Simulation summary

compound; symmetry; case; functional; ¹⁷O A-tensor eigenvalue of smallest magnitude [MHz]; intermediate-magnitude principal value of the ¹⁷O hyperfine tensor [MHz]; ¹⁷O principal hyperfine coupling constant (largest in magnitude) [MHz]; core-polarization contribution to the ¹⁷O isotropic hyperfine coupling constant [MHz]
periclase (MgO); -; N atom occupying an O lattice site adjacent to a Li atom occupying a Mg lattice site, charge -1, spin 1/2, about C4v symmetry, nucleus: O with 5 Mg at 2.04 to 2.08 Å and 1 Li at 2.17 Å, 3.03 Å from the atom with the most spin, mean of 4 alike; HSE06; -1.77; -1.77; -9.97; 2.03
monoclinic ZrO2; P2_1/c; S atom occupying an O lattice site, charge -1, spin 1/2, on the O site with 3 Zr at a mean 2.09 Å, about C1 symmetry, nucleus: O with 4 Zr at 2.15 to 2.28 Å, 2.15 Å from the atom with the most spin; HSE06; 6.22; 8.95; -10.0; 2.50